Simulation summary

| Compound | System | Theory | Remark | Result |
|---|---|---|---|---|
| adsorbed AlClI2 on Al/Co-terminated CoAl(110) | - | r2SCAN+rVV10//rev-vdW-DF2 | the same calculation in rev-vdW-DF2 missed its lab check; an adsorbate has partly split; some starts fell apart, so it may be short-lived; the slab's lower magnetic state isn't used | adsorption energy (negative if bound) -3.88 eV; formation energy (against Al(s), HCl(g), HI(g) and H2(g)) -6.80 eV |
| Hhfac adsorbed on Ir(111) | Hhfac: hexafluoroacetylacetone (enol) | rev-vdW-DF2 | this method missed its lab check | adsorption energy (negative if bound) -1.72 eV; formation energy (against H2O(g), CH4(g), HF(g) and H2(g)) 8.03 eV |